Calculated properties

We ran r2SCAN+rVV10 on Y6PtSb2 [P-62m] and found that its g(EF) is 0.58 per eV per atom.